| Crystal | Symmetry | System | Method | Remark | Result |
|---|---|---|---|---|---|
| TiN(100) (clean surface) | - | surface Ti atom (bonded to 5 N, and to S of the adsorbate; 0.1 Å below the adsorbate-free surface's top heavy atom) beside intact adsorbed SO2, 0.86 nm⁻² coverage | PBEsol ΔSCF on r2SCAN+rVV10 geometries | its lab check passed, but had no case like this; its calibration, in a metal, may not carry over | core-level Ti 2p3/2 binding energy (from the Fermi level, calibrated to one measured line) 454.74 eV |
| Si on Hf's site near the interface of HfO2 on Si(001) | - | 2.9 Å into the amorphous HfO2 from interface 2, the lower (001) face of Si against HfO2, at a site bonded to 6 O, Fermi level at the VBM of Si, against Si and hcp Hf | DFT-r2SCAN | one site in one model; includes a wider rearrangement of the stack; not converged with the cell's size; not checked against measurements | formation energy (charge 0) 2.11 eV |
| WOF$_4$ adsorbed on the I-precovered (5.6 nm⁻²), Si-terminated (112) surface of tetragonal WSi$_2$ | - | surface cell area 1.24 nm² | RPBE//rev-vdW-DF2 | the same calculation in rev-vdW-DF2 missed its lab check on clean surfaces; the surface itself rearranges; the layer has a lower arrangement that the search missed; may include a further rebuilding of the surface | adsorption energy (negative if bound) 0.26 eV |
| hydroxylated hexagonal La$_2$O$_3$(0001) at a coverage of 10.0 OH per nm² | - | reaction OH* + aniline → NHPh* + H2O (surface group's replacement), 1.20 nm² surface cell | r2SCAN+rVV10 | not checked against measurements; a higher saddle may lie on the way; a more strongly bound state lies off this path; the barrier may be largely the molecule's release from another site; the product isn't quite the equation's; the saddle covers only part of the step; the saddle may be that of another motion | activation barrier (from the adsorbed state) 0.93 eV; overall barrier (largest rise from any state to a later one, desorption included) 1.60 eV |
| reaction Mo(N(CH3)2)4* + H* → Mo(N(CH3)2)3* + HN(CH3)2* on Si-terminated tetragonal MoSi2(112) precovered with 4.8 H per nm² | - | surface cell area 1.65 nm² | rev-vdW-DF2 | the barrier may be too low, as DFT didn't follow the whole path; DFT didn't follow the whole path | Mo-N distance in the transition state (breaking bond) 2.20 Å; N-H distance in the transition state (forming bond) 1.49 Å; magnitude of the transition state's imaginary frequency (rigid slab) 1241 cm-1; net Bader charge on the adsorbate in the transition state -0.71 e; zero-point correction to the forward barrier -0.04 eV |
| pseudomorphic Al$_{0.25}$Ga$_{0.75}$N layer on a GaN(0001) substrate | - | Ga atom (bonded to 1 H at 1.83 Å and 4 N at 1.97 to 2.03 Å; bonded to the added H; 1.6 Å into the GaN from the interface at the N face (000-1) of GaN) at interstitial H (charge -1; 2.3 Å into the GaN from the interface at the N face (000-1) of GaN) in a stack | PBEsol ΔSCF on HSE06 geometries | atoms' shifts narrowly missed their lab check; one small model of the interface; the alloy is an ordered stand-in | core-level Ga 2p binding-energy shift (relative to the same atom without the defect) -0.68 eV; initial-state part of the Ga 2p shift (relative to the same atom without the defect) -0.65 eV; final-state (screening) part of the Ga 2p shift (relative to the same atom without the defect) -0.03 eV |
| Y-doped antipolar orthorhombic Pbca Hf$_{0.5}$Zr$_{0.5}$O$_2$ with 12.5% Y on the cation sites and 3.12% charge-compensating O vacancies on the O sites | - | on a (001) polar-phase template at -2% epitaxial strain, in its own energetically favored orientation, one Hf$_{14}$Zr$_{14}$Y$_4$O$_{62}$ quasirandom configuration | r2SCAN+rVV10 | not checked against measurements | energy relative to the polar Pca21 film -33.9 meV per formula unit |
| IrAl | Pm-3m | Zn on Ir's site | DFT-r2SCAN | - | Bader charge of Zn -0.26 e; magnetic moment of Zn 0 μB; relaxation volume 1.1 Å³; shortest Zn-Al distance 2.59 Å; shortest Zn-Ir distance 2.98 Å |
| the gas-phase dissociative electron attachment e⁻ + CrCp(OH) → CrCp⁻ + OH | - | - | ωB97M-V//ωB97X-D3(BJ) | not checked against measurements | thermochemical threshold energy at 0 K 3.64 eV |
| HfSi$_2$ | Cmcm | - | PBEsol on rescaled r2SCAN geometries | not checked against measurements | bulk ballistic conductance per area at 300 K (along [1-10]) 0.259 ×10¹⁵ S/m² |
| TaC | Fm-3m | Ar bound to the C vacancy, Ar adjacent to 6 Ta and 12 C | DFT-r2SCAN | not checked against measurements; the small cell strains the interstitial, raising its energy | binding energy of interstitial Ar to the vacancy (positive if they attract, without zero-point energy) 4.96 eV; binding energy of interstitial Ar to the vacancy (positive if they attract, with zero-point energy) 4.97 eV |
| OH⁻ attack on SiH$_2$(OH)-H in water leading to Si–H cleavage | - | 3 added explicit waters, c(etchant) = 1 mol/L, along the associative path | PBE0-D3(BJ)/SMD//B3LYP-D4 | this method missed its lab check | Gibbs energy of the product complex relative to the separated reactants (25 °C) -83.6 kJ/mol |
| RuO$_2$ | P4$_2$/mnm | (101) cleavage, rutile structure, cleaved between atomic layers 0.99 Å apart, both surfaces O-terminated | RPBE on rescaled r2SCAN geometries | not checked against measurements; alternating moments, which are left out, would lower it | rigid work of separation (both faces together, unrelaxed) 2.69 J/m²; peak traction (in rigid separation, estimated at r2SCAN's peak opening) 30.2 GPa |
| reaction Ru(CH3)Cp(CO)2* → Ru(CH2)Cp(CO)2* + H* on Ru(0001) precovered with 6.3 CH3 per nm² | - | surface cell area 1.59 nm² | harmonic transition-state theory on rev-vdW-DF2 | this method missed its lab check on clean surfaces' barriers; the layer rearranges into a higher form than its reference, and a lower one may exist; the barrier may be too high, as the path starts above the reactants' lowest state; the search may have missed a lower arrangement of the layer; may be too fast, as any rise to the separated fragments isn't counted | log10 of the forward rate constant in s⁻¹ (200 °C) 7.2; log10 of the forward rate constant in s⁻¹ (300 °C) 8.2; log10 of the forward rate constant in s⁻¹ (400 °C) 8.9 |
| (101) surface of α-cristobalite SiO$_2$ with 4.9 Q³ silanols/nm² | - | band of the O-H stretch of weakly hydrogen-bonded OH bonded to Si (the lower in wavenumber of 2 such; 2 modes per cell) at the reacting site before the step O-HfCl3* + Me2NNH2 → O-HfCl2(NHNMe2)* + HCl (earlier: HfCl4 binds at O-H and loses Cl as HCl), cell area 1.6 nm² | r2SCAN+rVV10 | not checked against measurements | infrared intensity (per cell, field normal to the surface) 42 km/mol |
| clean zb ZnS(110) slab | - | etch step CHF3(g) → CHF2 (on 1 S) + F (on 1 Zn) (CHF3 breaking its C-F bond), 1.22 nm² surface cell | r2SCAN+rVV10 | not checked against measurements | adsorption energy before reaction (negative if bound) -0.35 eV; reaction energy (from the separated reactants to the product) 0.34 eV |
| Mn diffusion along the Σ27 (115)[1-10] symmetric tilt grain boundary in fcc Cu | - | - | RPBE | the same calculation in r2SCAN missed its lab check | segregation energy from its most stable site in bulk Cu (negative if bound) -0.18 eV |
| Al diffusion along the Σ7 (321)[-111] symmetric tilt grain boundary in bcc Mo | - | - | DFT-PBEsol | the same calculation in r2SCAN missed its lab check | migration barrier of the pair of substitutional Al and a vacancy on Mo sites (along [-111]) 1.36 eV; migration barrier of the pair of substitutional Al and a vacancy on Mo sites (along [1-45]) 1.93 eV; migration barrier of the Al interstitial or interstitialcy (along [-111]) 0.35 eV; migration barrier of the Al interstitial or interstitialcy (along [1-45]) 3.19 eV |
| Cp adsorbed on Ir(100) | - | - | rev-vdW-DF2 | this method missed its lab check | formation energy (against CH4(g) and H2(g)) 2.88 eV |
| InN | - | vanadium dopant on an indium site, defects of charge +2, no scattering by free electrons or holes, mean over crystal directions | r2SCAN + T-matrix and Boltzmann transport | this method missed its lab check on dopants that give free carriers; the defect's scattering is probably a little low; the change in the bonds probably reaches beyond the atoms calculated | lattice thermal conductivity at 300 K (1e17 defects/cm³) 117 W/(m K); lattice thermal conductivity at 300 K (1e18 defects/cm³) 115 W/(m K); lattice thermal conductivity at 300 K (1e19 defects/cm³) 98.1 W/(m K); lattice thermal conductivity at 300 K (1e20 defects/cm³) 58.4 W/(m K); lattice thermal conductivity at 300 K (1e21 defects/cm³) 23.5 W/(m K) |
| a 6-atom Sb cluster on hydroxylated α-Al2O3(0001), with 15.3 bridging OH per nm² | - | lowest flat-lying form | r2SCAN+rVV10 | the flat form isn't level | shortest Sb-Sb distance within the cluster 2.65 Å; shortest distance to a surface H atom 2.79 Å; net Bader charge on the cluster 0.06 e; net Hirshfeld spin moment on the cluster 0.0 μB; adhesion energy against the free cluster frozen in this shape (positive if bound) 1.24 eV |
| rupture of the Si–N linkage upon HF$_2$⁻ attack on SiF$_3$–N(SiH$_3$)$_2$ (a molecular model of silicon nitride) in aqueous media | - | 2 added explicit waters, c(etchant) = 1 mol/L, along the associative path | LC-ωPBE-D3(BJ)/SMD//B3LYP-D4 | this method missed its lab check | Gibbs energy of the reactant complex relative to the separated reactants (25 °C) 24.9 kJ/mol; Gibbs energy of the first transition state relative to the separated reactants (Si-F forms and H transfer, 25 °C) 27.3 kJ/mol; Gibbs energy of the first intermediate relative to the separated reactants (adduct, 25 °C) -16.9 kJ/mol; Gibbs energy of the second transition state relative to the separated reactants (Si-F forms and H transfer, 25 °C) 11.5 kJ/mol; Gibbs energy of the second intermediate relative to the separated reactants (adduct, 25 °C) 7.1 kJ/mol; Gibbs energy of the third transition state relative to the separated reactants (2 H transfers, 25 °C) 21.4 kJ/mol |
| amorphous gallium zinc oxide with an atomic Ga:Zn ratio of 1:1 | - | O atom (bonded to 1 Ga and 3 Zn; 3.28 Å from the defect) at an O vacancy holding one H (charge +1; as H on metal; the missing O was bonded to 1 Ga and 2 Zn; nearest metals Zn at 1.7 Å, Zn at 2.0 Å, Ga at 2.9 Å, Ga at 3.0 Å and Ga at 3.4 Å) | DFT-r2SCAN | such values missed their lab check; a learned potential made the glass | quadrupole coupling C_Q of ¹⁷O -3.26 MHz; field-gradient asymmetry η 0.42 |
| PtSe$_2$ monolayer capped by PtSSe (S-Pt-Se from the bottom), with the cap layer shifted 1/6 of the long in-plane cell diagonal from AbC CaB stacking | - | site labels read bottom to top with capitals for anions, layers strained to one common lattice, AbC AbC stacking at 1/3 | r2SCAN+rVV10 | not checked against measurements | energy relative to AbC AbC stacking 84.46 meV per unit cell; interlayer spacing between the facing atomic planes 3.394 Å; electrostatic potential step (vacuum above minus below) 586.4 mV |
| gaseous ZrCp(NMe2)2 | - | name: (cyclopentadienyl)bis(dimethylamido)zirconium | G0W0@ωB97X-D3(BJ)//ωB97X-D3(BJ) | not checked against measurements | binding energy of occupied level 13 (counted from the highest, with levels of like energy grouped) 14.9 eV; binding energy of occupied level 14 (counted from the highest, with levels of like energy grouped) 15.1 eV; binding energy of occupied level 15 (counted from the highest, with levels of like energy grouped) 15.3 eV; binding energy of occupied level 16 (counted from the highest, with levels of like energy grouped) 15.7 eV; binding energy of occupied level 17 (counted from the highest, with levels of like energy grouped) 17.4 eV; binding energy of occupied level 18 (counted from the highest, with levels of like energy grouped) 17.9 eV |
| HfN | Fm-3m | Al replacing Hf at the metal-centered coherent twin boundary (cations on the twin plane), (111), | DFT-r2SCAN | not checked against measurements | segregation energy (on the site nearest the fault plane, negative if bound) 1.666 eV; segregation energy (on the lowest site near the fault, negative if bound) -0.134 eV; change in the fault energy per 1% of sites (estimated for a dilute random solution) 20.7 mJ/m² |
| intermediate in the aqueous cleavage of the Si-O bond of Si(CH=CH2)(CH3)2-OSiH3 (a cluster model of a silylated oxide or low-k film) by HF | - | 3 further explicit waters, etchant at 1 mol/L, associative path; at this point: adduct | ωB97M-V/SMD//B3LYP-D4 | - | Si-O Wiberg bond order (bond to the leaving group) 0.47; intrinsic atomic orbital charge on the central Si 1.51 e; intrinsic atomic orbital charge on the leaving O -1.01 e; Si-F Wiberg bond order (new bond) 0.32 |
| transition state in the aqueous cleavage of the Ge-Si bond of GeH3-SiH3 (a cluster model of SiGe) by HF2⁻ with NH4⁺ | - | 3 further explicit waters, etchant at 1 mol/L, its parts already together, direct path with no adduct; at this point: Ge-F forms, Ge-Si breaks and H transfer | B3LYP-D4/C-PCM | - | Ge-Si distance (bond to the leaving group) 3.172 Å; magnitude of the imaginary frequency 279 cm-1; Ge-F distance (forming bond) 1.892 Å; angle between the forming bond and the bond to the leaving group 171 degrees |
| gaseous Fe(iPr-amd)2 | - | name: bis(N,N'-diisopropylacetamidinato)iron | G0W0@ωB97X-D3(BJ)//ωB97X-D3(BJ) | not checked against measurements | binding energy of occupied level 43 (counted from the highest, with levels of like energy grouped) 22.0 eV; binding energy of occupied level 44 (counted from the highest, with levels of like energy grouped) 23.1 eV; binding energy of occupied level 45 (counted from the highest, with levels of like energy grouped) 23.1 eV; binding energy of occupied level 46 (counted from the highest, with levels of like energy grouped) 24.6 eV; binding energy of occupied level 47 (counted from the highest, with levels of like energy grouped) 26.4 eV; binding energy of occupied level 48 (counted from the highest, with levels of like energy grouped) 28.5 eV |
| bond scission in NbI$_5$* yielding NbI$_4$* + I* on Si-terminated NbSi$_2$(10-12) after adsorption of an additional 13.7 Si atoms nm⁻² | - | surface cell area 1.53 nm² | rev-vdW-DF2 | this method missed its lab check on clean surfaces' barriers; the layer has a lower arrangement that the search missed; the barrier may be too high, as the path starts above the reactants' lowest state; no saddle was found on the path | energy of the proposed path's top relative to the gas-phase reactant -2.39 eV; energy of the proposed path's top less that on the clean surface, both relative to the gas 1.09 eV |
| HCOOH* → CHOH* + O* on acac-precovered Rh(211) (1.7 acac/nm²) | - | 1.78 nm² cell, acac: acetylacetonate | harmonic transition-state theory on RPBE//rev-vdW-DF2 | any barrier to entering the layer is left out | log10 of the reaction probability per collision from the gas (300 °C, if the layer doesn't block it) -12.5 |
| interstitial O near the interface of amorphous HfO2 on amorphous In2O3 | - | 0.3 Å into the amorphous HfO2 from interface 2, bonded to 1 Hf + 2 O at charge +2, bonded to 3 Hf at charge -2 | HISS | one site in one model; a metastable level in HSE06; not converged with the cell's size; its depth differs with its charge; the same calculation in HSE06 missed its lab check | transition level above valence band of amorphous In2O3 (0/-1) 2.66 eV |